Simulation summary

crystal & symmetry & case & functional & result \\
\hline
delafossite YCuO$_2$ & R$\bar{3}$m & ε_[11$\bar{2}$0] = +1%, uniaxial & GGA-PBEsol & total energy per atom referenced to zero strain 0.689 meV per atom; stress along the uniaxial loading direction (positive for tension) 1.464 GPa \\
CdAt$_2$ & R$\bar{3}$m & pressure: 0.5 GPa & r2SCAN+D3(BJ) & minimum optical phonon frequency ω$_{min}$ at the Γ point (imaginary modes negative) 39.98 1/cm \\
CdHgZnTe$_3$ & Imm2 & - & TASK & m$_e$* 0.09 mₑ \\
ReRh$_2$ & Cmcm & under biaxial strain of -2% in the (010) plane & HSE & atomic volume 13.3 Å³/atom \\
Hg$_2$Zn$_4$SeTe$_5$ & P3m1 & - & PBEsol+D3(BJ) & computed band-gap energy 0.00 eV \\
ordered In$_{0.5}$Ga$_{0.5}$Sn & P4/mmm & - & GGA-PBEsol & ρλ perpendicular to the c-axis 7.023 10⁻¹⁶ Ω m²; product of resistivity and electron mean free path along the c direction 8.065 10⁻¹⁶ Ω m² \\
WTiSi3C5 & P3m1 & -1.6% uniaxial strain along [11-20] & HSE & atomic volume 11.2 Å³/atom \\
Ca$_3$Au$_2$ & P$\bar{3}$m1 & - & r²SCAN & atomic volume 27.9 Å³/atom \\